Calculated properties

compound, space group, functional, result
AgZn₂F₅, Cmcm, r2SCAN with spin–orbit coupling, valence spin splitting 0.00 meV; valence spin splitting coefficient α 0.00 eV Å; conduction spin splitting 0.00 meV; conduction spin splitting coefficient α 0.00 eV Å
Ba₄GaO, Pmn2₁, DFT (r2SCAN), nearest neighbours (Ba–O) 2.51 Å; nearest neighbours (Ba–Ga) 3.24 Å
Ta3CoAl2C, Fd-3m, DFT (r2SCAN), "electrons per atom (filled shells, Ta 5d) 4.0; band centre from the Fermi level (filled shells, Ta 5d) -3.07 eV; electrons per atom (filled shells, Co 3d) 8.0; band centre from the Fermi level (filled shells, Co 3d) -1.87 eV; electrons per atom (filled shells, Al 3p) 2.5; band centre from the Fermi level (filled shells, Al 3p) -3.60 eV"
C₂₆H₂₀N₂O₈, P1̄, hybrid DFT (HSE06), computed band gap 3.69 eV